Simulation summary

We ran PET-OMat-S (machine-learned potential) on a neutral Sb vacancy in SnBiSbTe4 in R3m (28-atom cell, from the pure elements) (remark: doubtful: it includes the strain energy of another functional's geometry) and found that its ΔEf is 1.0 eV. When a neutral S vacancy (next to 3 Ti) in TiSnS4 in P-3m1 (24-atom cell, from the pure elements) is calculated with SevenNet-0+D3(BJ) (machine-learned potential), the ΔEf is 2.1 eV. When a neutral vacancy on the nitrogen sublattice (V_N) (site 1 of 3) in ordered Sc₀.₈In₀.₂N in R-3m (30 atoms per supercell, pure elements as reference) is calculated with LDA (remark: doubtful: it includes the strain energy of another functional's geometry), the ΔEf is 3.9 eV. When a neutral vacancy on the carbon sublattice (V_C) in TiC in R-3m (C-rich chemical potentials, 32 atoms per supercell, biaxial ε∥ = +3% in (111)) is calculated with PET-MAD-S 1.6 (machine-learned potential), the ΔEf is 0.6 eV. We ran PBEsol on a neutral vacancy on the oxygen sublattice (V_O) (site 2 of 4) in SnGeSi₂O₈ in C2 (24 atoms per supercell, pure elements as reference) and found that its ΔEf is 4.0 eV. We ran MACE-MPA-0 (machine-learned potential) on a neutral vacancy on the barium sublattice (V_Ba) in ZrTaBa₂O₆ in P4/mmm (30 atoms per supercell, pure elements as reference) and found that its ΔEf is 1.1 eV. When a neutral Hf vacancy (site 2 of 2) in HfTiN2 in P2/m (24-atom cell, from the pure elements) is calculated with PBEsol, the ΔEf is 3.3 eV. We ran PBEsol on neutral antisite aluminum on the indium sublattice (Al_In) (site 2 of 2) in AlInBN₃ in Cm (36 atoms per supercell, pure elements as reference) and found that its ΔEf is -3.1 eV. We ran vdW-DF-cx on a neutral Si-on-C antisite in SiC in I4/mmm (under +2% of biaxial strain in the (001) plane, 32-atom cell, Si-rich) (remark: doubtful: it includes the strain energy of another functional's geometry) and found that its ΔEf is 5.4 eV. We ran PBE on a neutral vacancy on the sulfur sublattice (V_S) (next to 5 Mg and 1 Zn) in ordered Mg₀.₈Zn₀.₂S in C2/m (30 atoms per supercell, pure elements as reference) and found that its ΔEf is 3.0 eV. When neutral antisite germanium on the silicon sublattice (Ge_Si) in ordered Si₀.₁₂₅Ge₀.₈₇₅ in P-42m (Ge-rich chemical potentials, 32 atoms per supercell, biaxial ε∥ = -1.5% in (001)) is calculated with r²SCAN (remark: doubtful: it includes the strain energy of another functional's geometry), the ΔEf is 0.0 eV. When a neutral vacancy on the nitrogen sublattice (V_N) in Ti₄CN in Cmmm (24 atoms per supercell, pure elements as reference) is calculated with PBE (remark: doubtful: it includes the strain energy of another functional's geometry), the ΔEf is 4.9 eV. When a neutral S vacancy in MoSSe in P-6m2 (24-atom cell, from the pure elements) is calculated with PET-OMat-S (machine-learned potential) (remark: doubtful: it includes the strain energy of another functional's geometry), the ΔEf is 2.9 eV. When a neutral vacancy on the thallium sublattice (V_Tl) in GaTlZnO₄ in R3m (28 atoms per supercell, pure elements as reference) is calculated with PBEsol, the ΔEf is 6.2 eV. We ran PBE+D3(BJ) on a neutral Hf vacancy (next to 3 Se and 3 Te) in HfTaSe3Te in Pm (24-atom cell, from the pure elements) and found that its ΔEf is 3.8 eV. We ran MACE-MPA-0 (machine-learned potential) on neutral antisite selenium on the gallium sublattice (Se_Ga) (next to 1 Ga, 1 S and 2 Se) in a sheet of ordered GaSe₀.₅S₀.₅ (36 atoms per supercell, pure elements as reference) and found that its ΔEf is 2.8 eV. We ran PBE+D3(BJ) on neutral antisite gallium on the tellurium sublattice (Ga_Te) (site 2 of 2) in Ga₃InTe₂S₂ in P3m1 (32 atoms per supercell, pure elements as reference) (remark: doubtful) and found that its ΔEf is 1.9 eV. We ran LAK on a neutral Pt-on-Ir antisite in IrPtSi2 in P21/m (32-atom cell, from the pure elements) (remark: doubtful: it includes the strain energy of another functional's geometry) and found that its ΔEf is 0.4 eV. When a neutral vacancy on the iron sublattice (V_Fe) (next to 4 Ni and 8 Pt) in Ni₃Pt₃Fe₂ in P-4m2 (32 atoms per supercell, pure elements as reference) is calculated with SevenNet-l3i5 (machine-learned potential), the ΔEf is 1.2 eV. We ran PBE on the neutral oxygen interstitial (Oᵢ) in ordered WS₀.₅Se₁.₅ in P3m1 (24 atoms per supercell, pure elements as reference) (remark: doubtful: it includes the strain energy of another functional's geometry) and found that its ΔEf is 0.2 eV. We ran LDA on a neutral vacancy on the indium sublattice (V_In) (site 1 of 2) in AlGaInAs₃ in Pmm2 (24 atoms per supercell, pure elements as reference) and found that its ΔEf is 3.3 eV. When a neutral O vacancy (site 7 of 8) in Mg3Zn5O8 in P3m1 (48-atom cell, from the pure elements) is calculated with MACE-MPA-0 (machine-learned potential), the ΔEf is 4.2 eV. When a neutral phosphorus self-interstitial (Pᵢ) in ZB InP (in the indium-rich limit, using a cell of 32 atoms) is calculated with PBEsol, the ΔEf is 3.5 eV. We ran LDA on a neutral vacancy on the copper sublattice (V_Cu) (site 1 of 6) in Cu₆SeS₅ in P3m1 (36 atoms per supercell, pure elements as reference) (remark: doubtful: it includes the strain energy of another functional's geometry) and found that its ΔEf is 1.0 eV.